Relaxed structures from a DFT study of S on P's site at the P core of the 90° Shockley partial in InP (F-43m)

They can include metastable forms and reference structures, such as a clean host or a free molecule. Learned potentials proposed many of the starting structures, and made any amorphous part.

The defect in the dipole's cell (In288P287S, charge +1), relaxed in r2SCAN:
576
Lattice="20.4103 -20.5032 0.021 22.9027 20.5032 -0.0398 0 0 16.707" pbc="T T T"
P 11.417 -10.666 0.024
P 21.135 -7.261 0.002
P 28.285 -7.275 -0.002
In 30.682 -6.463 0.016
In 8.952 -6.364 0.017
In 23.543 -6.399 -0.001
P 30.726 -3.882 -0.004
P 37.699 -3.934 0.003
P 8.852 -3.81 0.015
P 23.692 -3.837 -0.005
In 3.966 -2.978 0.007
In 18.928 -2.984 -0.004
P 19.366 -0.451 -0.009
In 1.11 0.428 0.005
In 8.184 0.406 0.035
P 22.073 2.991 -0.012
P 36.887 2.955 -0.003
In 17.376 3.9 -0.006
In 24.486 3.868 -0.014
P 17.442 6.445 0.003
P 24.599 6.422 -0.007
P 31.887 6.353 0.04
In 19.832 7.281 -0.006
In 27.017 7.269 0
In 34.308 7.258 -0.004
P 12.646 9.79 -0.016
P 19.843 9.833 0.003
P 27.054 9.828 -0.005
In 15.04 10.621 0.03
In 22.238 10.693 -0.01
In 29.473 10.687 0.008
P 29.441 13.248 -0.014
P 22.185 13.251 -0.015
In 17.396 14.015 -0.003
In 24.59 14.105 -0.02
In 19.647 17.494 -0.028
P 3.531 -0.441 0.067
In 31.852 3.778 0.125
P 15.005 13.178 0.085
In 14.545 0.594 0.195
In 33.143 -3.259 0.267
S 33.997 -0.599 0.954
In 12.055 0.595 1.462
P 36.028 -0.614 1.781
P 12.753 -3.717 1.928
In 12.673 -6.294 2.03
P 30.093 -0.516 1.987
In 25.386 0.448 1.99
In 40.856 0.457 2.044
P 11.425 3.039 2.012
In 6.756 3.895 2.031
In 13.786 3.941 2.046
In 9.065 7.278 2.029
P 22.841 20.057 2.049
P 17.627 -17.502 2.095
In 20.042 -16.643 2.097
P 19.913 -14.091 2.094
P 27.082 -14.06 2.066
In 15.037 -13.257 2.101
In 22.322 -13.24 2.091
P 15.037 -10.681 2.094
P 22.284 -10.683 2.088
P 29.448 -10.68 2.076
In 31.858 -9.904 2.086
In 10.216 -9.758 2.117
In 17.466 -9.819 2.095
In 24.683 -9.824 2.088
P 31.843 -7.357 2.089
P 17.517 -7.254 2.099
P 24.716 -7.267 2.086
P 10.232 -7.174 2.103
In 19.943 -6.402 2.092
In 27.113 -6.427 2.087
P 27.22 -3.865 2.075
P 5.222 -3.815 2.107
P 20.098 -3.842 2.096
In 29.614 -3.054 2.108
In 36.529 -3.143 2.101
In 22.52 -2.966 2.079
In 7.646 -2.913 2.142
In 15.28 -2.926 2.058
P 15.907 -0.44 2.116
P 22.95 -0.426 2.057
In 4.783 0.431 2.132
In 18.279 0.426 2.106
P 4.391 2.977 2.071
P 18.507 2.984 2.082
P 25.709 2.994 2.061
In 35.574 3.739 2.09
In 28.158 3.828 2.075
In 20.898 3.855 2.082
P 35.511 6.326 2.073
P 21.006 6.412 2.085
P 28.244 6.393 2.081
P 13.84 6.476 2.08
In 30.675 7.242 2.131
In 16.244 7.261 2.092
In 23.404 7.282 2.084
P 16.245 9.81 2.113
P 23.437 9.841 2.082
P 30.708 9.82 2.096
In 18.637 10.658 2.093
In 25.847 10.7 2.082
P 18.587 13.213 2.095
P 25.813 13.26 2.072
In 20.975 14.084 2.077
In 28.229 14.129 2.078
P 20.838 16.642 2.061
In 23.229 17.511 2.051
In 34.224 -6.542 2.218
P 7.235 -0.376 2.253
P 33.057 2.879 2.25
P 34.17 -3.975 2.411
In 32.325 0.469 2.725
P 12.319 -0.417 3.854
In 28.843 0.42 4.024
In 11.645 -2.882 4.088
P 26.46 -0.441 4.12
P 39.57 -0.438 4.059
In 37.114 0.457 4.056
P 14.923 2.973 4.119
P 7.875 3.105 4.142
In 10.266 3.937 4.111
In 39.305 3.853 4.139
P 10.255 6.481 4.119
P 24.437 16.648 4.144
In 19.642 17.522 4.137
P 21.228 -17.518 4.184
In 23.631 -16.66 4.185
P 16.28 -14.096 4.183
P 23.506 -14.106 4.18
In 25.901 -13.254 4.172
In 18.703 -13.24 4.181
P 11.422 -10.675 4.196
P 18.677 -10.683 4.178
P 25.851 -10.7 4.174
In 28.248 -9.878 4.169
In 13.836 -9.761 4.174
In 21.091 -9.829 4.177
P 21.138 -7.271 4.174
P 28.245 -7.334 4.174
P 13.861 -7.18 4.152
In 30.656 -6.607 4.189
In 16.311 -6.361 4.183
In 23.541 -6.403 4.172
In 9.031 -6.234 4.194
P 30.641 -4.078 4.171
P 37.703 -3.903 4.206
P 16.431 -3.799 4.189
P 23.684 -3.846 4.165
P 9.066 -3.629 4.2
In 3.94 -2.99 4.186
In 18.897 -2.963 4.177
In 26.085 -2.987 4.162
P 3.537 -0.447 4.176
P 19.364 -0.432 4.233
In 1.136 0.435 4.154
In 14.716 0.401 4.193
In 21.792 0.439 4.175
P 29.366 2.941 4.177
P 22.088 2.989 4.164
P 36.859 2.989 4.166
In 17.311 3.831 4.161
In 24.502 3.86 4.154
P 17.408 6.391 4.178
P 24.617 6.421 4.164
P 31.884 6.351 4.24
In 19.802 7.248 4.172
In 34.313 7.246 4.169
In 12.652 7.285 4.167
In 27.034 7.284 4.166
P 12.639 9.828 4.172
P 19.829 9.805 4.177
P 27.081 9.851 4.165
In 15.047 10.614 4.206
In 22.223 10.676 4.171
In 29.503 10.735 4.175
P 22.175 13.235 4.164
P 29.51 13.314 4.159
In 17.397 14.039 4.188
In 24.578 14.093 4.158
In 31.853 3.779 4.337
P 15.024 13.161 4.26
In 8.359 0.586 4.381
In 32.916 -3.126 4.503
P 32.262 -0.64 5.158
In 10.845 0.587 5.653
P 30.175 -0.634 5.95
In 29.576 -3.129 6.241
P 36.121 -0.503 6.16
In 40.825 0.436 6.158
In 25.364 0.462 6.238
P 11.431 3.037 6.175
P 25.693 3.005 6.25
In 20.888 3.841 6.248
In 13.821 3.855 6.221
In 28.13 3.855 6.24
P 13.834 6.413 6.237
In 9.065 7.271 6.22
P 25.803 13.242 6.244
In 20.974 14.092 6.249
In 28.218 14.106 6.241
P 20.833 16.652 6.229
In 23.224 17.522 6.229
P 22.849 20.072 6.196
P 17.603 -17.516 6.269
In 20.025 -16.658 6.271
P 19.902 -14.102 6.272
P 27.08 -14.068 6.274
In 22.313 -13.251 6.269
In 15.077 -13.213 6.272
P 15.054 -10.65 6.258
P 22.276 -10.692 6.268
P 29.447 -10.683 6.26
In 31.851 -9.886 6.288
In 10.218 -9.761 6.283
In 17.481 -9.809 6.265
In 24.674 -9.832 6.259
P 17.529 -7.252 6.257
P 24.704 -7.277 6.262
P 31.843 -7.343 6.299
P 10.232 -7.177 6.279
In 27.104 -6.454 6.265
In 19.952 -6.401 6.261
In 12.672 -6.296 6.264
P 27.186 -3.898 6.26
P 5.202 -3.845 6.264
P 20.105 -3.846 6.254
P 12.742 -3.713 6.269
In 36.512 -3.051 6.282
In 22.525 -2.974 6.256
In 7.614 -2.92 6.265
In 15.248 -2.91 6.3
P 6.99 -0.433 6.316
P 22.961 -0.437 6.257
In 4.623 0.424 6.299
In 18.121 0.433 6.307
P 4.381 2.982 6.259
P 18.484 2.979 6.254
In 6.756 3.885 6.258
In 35.64 3.86 6.293
P 21 6.402 6.257
P 28.235 6.413 6.259
P 35.559 6.415 6.26
In 16.228 7.244 6.267
In 23.402 7.268 6.251
In 30.663 7.268 6.306
P 16.24 9.797 6.292
P 23.434 9.828 6.255
P 30.703 9.839 6.27
In 18.634 10.645 6.264
In 25.845 10.683 6.252
P 18.593 13.199 6.266
In 34.233 -6.538 6.367
P 15.661 -0.374 6.416
P 33.222 2.948 6.437
P 34.195 -3.99 6.482
In 33.853 0.482 6.845
P 10.573 -0.435 8.03
In 29.115 0.442 8.189
In 37.364 0.408 8.189
In 25.893 -13.205 8.347
P 25.87 -10.654 8.349
In 28.273 -9.826 8.345
P 13.894 -7.226 8.329
In 16.334 -6.392 8.35
P 16.484 -3.839 8.345
P 23.69 -3.838 8.347
In 18.928 -2.983 8.349
In 26.093 -2.961 8.34
In 11.271 -2.902 8.261
P 19.367 -0.45 8.342
P 39.745 -0.454 8.287
P 26.639 -0.433 8.257
In 21.769 0.443 8.325
P 7.932 2.98 8.323
P 22.074 2.991 8.34
P 29.391 2.979 8.31
P 15.002 3.107 8.334
In 10.292 3.89 8.275
In 17.376 3.901 8.347
In 24.488 3.867 8.337
In 39.296 3.859 8.33
P 10.253 6.439 8.3
P 24.601 6.421 8.346
In 12.654 7.242 8.325
In 19.832 7.281 8.348
P 12.647 9.786 8.338
P 27.055 9.827 8.347
In 22.237 10.693 8.344
P 29.441 13.247 8.339
P 22.184 13.251 8.339
In 24.589 14.105 8.333
P 24.454 16.661 8.317
In 19.642 17.493 8.325
P 21.218 -17.522 8.361
In 23.617 -16.659 8.363
P 16.281 -14.088 8.364
P 23.509 -14.1 8.358
In 18.704 -13.234 8.362
P 11.417 -10.662 8.378
P 18.674 -10.675 8.358
In 13.844 -9.794 8.353
In 21.089 -9.822 8.356
P 21.135 -7.262 8.355
P 28.299 -7.269 8.353
In 8.951 -6.363 8.37
In 23.542 -6.4 8.352
In 30.697 -6.44 8.374
P 30.781 -3.87 8.358
P 37.695 -3.932 8.355
P 8.851 -3.81 8.369
In 3.965 -2.979 8.361
P 3.53 -0.442 8.421
In 1.108 0.427 8.36
In 8.183 0.405 8.389
P 36.879 2.939 8.354
P 17.441 6.446 8.355
P 31.884 6.365 8.393
In 27.019 7.267 8.351
In 34.307 7.262 8.351
P 19.842 9.833 8.356
In 15.04 10.618 8.382
In 29.473 10.686 8.361
P 15.007 13.17 8.436
In 17.392 14.02 8.35
In 14.546 0.594 8.548
In 31.861 3.791 8.467
In 33.18 -3.092 8.634
P 33.933 -0.623 9.259
In 12.055 0.595 9.816
P 36.001 -0.629 10.111
P 12.754 -3.716 10.282
In 25.381 0.448 10.341
P 17.624 -17.506 10.447
P 19.912 -14.094 10.447
P 27.08 -14.063 10.419
In 22.32 -13.241 10.445
P 15.036 -10.683 10.448
P 22.283 -10.685 10.441
P 29.445 -10.684 10.429
In 31.855 -9.91 10.438
In 17.464 -9.821 10.448
In 24.682 -9.824 10.441
P 31.841 -7.369 10.442
P 24.716 -7.268 10.438
In 19.941 -6.403 10.445
In 27.113 -6.427 10.435
In 12.673 -6.293 10.384
P 27.219 -3.867 10.425
P 20.096 -3.843 10.449
In 22.517 -2.967 10.43
In 29.611 -3.044 10.435
In 15.28 -2.925 10.411
P 30.038 -0.501 10.353
P 22.946 -0.427 10.409
In 40.849 0.451 10.398
P 4.39 2.975 10.425
P 11.425 3.038 10.366
P 18.508 2.984 10.434
P 25.708 2.993 10.414
In 35.547 3.73 10.436
In 28.157 3.831 10.422
In 6.755 3.893 10.385
In 13.787 3.94 10.4
In 20.899 3.854 10.435
P 35.508 6.322 10.424
P 21.006 6.411 10.438
P 28.243 6.395 10.435
P 13.84 6.475 10.434
In 9.063 7.275 10.381
In 16.245 7.26 10.445
In 23.405 7.28 10.436
P 23.437 9.84 10.435
In 18.636 10.658 10.446
In 25.848 10.698 10.434
P 18.586 13.213 10.447
P 25.812 13.259 10.426
In 20.973 14.084 10.43
In 28.229 14.128 10.431
P 20.838 16.641 10.413
In 23.227 17.511 10.405
P 22.838 20.056 10.404
In 20.038 -16.646 10.45
In 15.033 -13.26 10.453
In 10.215 -9.756 10.471
P 17.516 -7.255 10.452
P 10.232 -7.173 10.457
P 5.222 -3.816 10.461
In 36.517 -3.143 10.455
In 7.646 -2.914 10.495
P 15.908 -0.439 10.469
In 4.781 0.43 10.486
In 18.281 0.427 10.459
In 30.674 7.246 10.485
P 16.245 9.808 10.467
P 30.707 9.824 10.451
In 34.222 -6.555 10.568
P 7.234 -0.377 10.607
P 33.033 2.887 10.604
P 34.171 -4.013 10.748
In 32.335 0.425 10.971
P 12.321 -0.418 12.208
In 37.095 0.435 12.346
In 11.645 -2.882 12.442
P 39.562 -0.439 12.418
In 28.817 0.433 12.382
P 21.227 -17.519 12.537
In 23.63 -16.661 12.538
P 16.276 -14.102 12.535
P 23.504 -14.108 12.533
In 25.9 -13.255 12.525
In 18.7 -13.244 12.533
P 11.421 -10.675 12.549
P 18.675 -10.686 12.531
P 25.849 -10.703 12.527
In 28.245 -9.881 12.521
In 13.835 -9.761 12.526
In 21.089 -9.831 12.529
P 21.136 -7.272 12.527
P 28.24 -7.338 12.525
P 13.861 -7.18 12.505
In 30.65 -6.611 12.533
In 16.311 -6.361 12.536
In 23.539 -6.405 12.523
In 9.031 -6.233 12.549
P 30.626 -4.084 12.507
P 16.432 -3.799 12.543
P 23.679 -3.847 12.517
In 3.94 -2.99 12.539
In 18.898 -2.963 12.531
In 26.078 -2.986 12.508
P 3.535 -0.448 12.53
P 26.44 -0.44 12.48
In 1.133 0.434 12.509
In 14.717 0.401 12.546
In 21.793 0.438 12.53
P 29.352 2.949 12.535
P 14.924 2.973 12.473
P 22.088 2.989 12.518
P 36.85 2.974 12.507
P 7.875 3.104 12.495
In 17.311 3.83 12.515
In 39.296 3.845 12.487
In 10.266 3.936 12.464
In 24.502 3.859 12.507
P 17.408 6.39 12.533
P 24.617 6.42 12.518
P 10.255 6.479 12.472
In 19.803 7.248 12.525
In 34.311 7.246 12.516
In 12.652 7.283 12.521
In 27.033 7.284 12.519
P 12.64 9.825 12.525
P 19.829 9.805 12.53
P 27.081 9.851 12.519
In 22.223 10.676 12.524
In 29.502 10.735 12.53
P 22.175 13.234 12.518
P 29.51 13.315 12.514
In 17.397 14.037 12.541
In 24.578 14.093 12.512
P 24.437 16.648 12.497
In 19.643 17.524 12.489
P 37.706 -3.906 12.556
P 9.066 -3.629 12.553
P 19.365 -0.432 12.587
P 31.881 6.356 12.599
In 15.049 10.606 12.563
P 15.027 13.15 12.612
In 8.359 0.586 12.734
In 31.836 3.782 12.674
In 32.911 -3.151 12.806
P 32.22 -0.667 13.443
In 10.846 0.587 14.006
P 30.16 -0.633 14.296
P 36.151 -0.506 14.518
In 40.819 0.436 14.509
P 11.431 3.037 14.528
P 17.602 -17.516 14.619
In 20.024 -16.659 14.622
P 19.901 -14.103 14.625
P 27.08 -14.068 14.627
In 22.312 -13.251 14.622
In 15.078 -13.213 14.623
P 15.053 -10.651 14.611
P 22.274 -10.693 14.621
P 29.447 -10.683 14.612
In 31.851 -9.887 14.639
In 10.218 -9.762 14.636
In 17.481 -9.81 14.618
In 24.672 -9.834 14.612
P 17.529 -7.252 14.61
P 24.699 -7.279 14.615
P 31.841 -7.34 14.648
P 10.232 -7.178 14.633
In 27.098 -6.457 14.612
In 19.952 -6.402 14.614
In 12.672 -6.296 14.618
P 27.174 -3.901 14.609
P 5.202 -3.845 14.618
P 20.104 -3.847 14.608
P 12.742 -3.714 14.623
In 29.558 -3.126 14.563
In 36.524 -3.064 14.634
In 22.525 -2.975 14.61
In 7.614 -2.92 14.619
P 22.957 -0.438 14.616
In 25.359 0.462 14.599
P 4.381 2.982 14.612
P 18.485 2.978 14.608
P 25.69 3.005 14.607
In 20.889 3.841 14.602
In 6.756 3.885 14.611
In 13.821 3.855 14.576
In 28.123 3.86 14.596
In 35.654 3.865 14.635
P 13.834 6.413 14.591
P 21 6.401 14.611
P 28.233 6.416 14.617
P 35.559 6.416 14.609
In 16.228 7.242 14.623
In 9.065 7.271 14.573
In 23.402 7.268 14.604
P 16.241 9.795 14.65
P 23.434 9.827 14.609
P 30.703 9.839 14.626
In 18.635 10.643 14.618
In 25.845 10.683 14.606
P 18.594 13.198 14.619
P 25.803 13.242 14.598
In 20.975 14.092 14.603
In 28.218 14.106 14.595
P 20.834 16.653 14.582
In 23.225 17.523 14.583
P 22.845 20.072 14.552
In 34.235 -6.548 14.714
In 15.248 -2.91 14.654
P 6.991 -0.433 14.669
In 4.624 0.424 14.652
In 18.121 0.432 14.661
In 30.662 7.268 14.663
P 34.196 -3.983 14.806
P 15.661 -0.374 14.77
P 33.225 2.959 14.79
In 33.873 0.497 14.979
P 10.573 -0.435 16.383
In 29.124 0.436 16.545
In 37.368 0.436 16.547
In 11.271 -2.902 16.614
P 39.74 -0.452 16.646
P 26.647 -0.434 16.615
In 10.293 3.892 16.628
P 21.217 -17.521 16.713
In 23.617 -16.659 16.716
P 16.283 -14.083 16.717
P 23.508 -14.1 16.711
In 18.707 -13.231 16.715
In 25.893 -13.206 16.7
P 18.675 -10.673 16.712
P 25.867 -10.656 16.702
In 13.844 -9.795 16.707
In 21.09 -9.821 16.709
In 28.27 -9.833 16.698
P 13.894 -7.227 16.682
In 16.334 -6.393 16.704
P 16.484 -3.84 16.699
In 26.095 -2.961 16.695
In 21.767 0.443 16.682
P 7.932 2.981 16.677
P 29.387 2.973 16.665
P 15.002 3.107 16.688
In 39.31 3.867 16.682
P 10.253 6.441 16.654
In 12.655 7.244 16.678
P 24.455 16.661 16.67
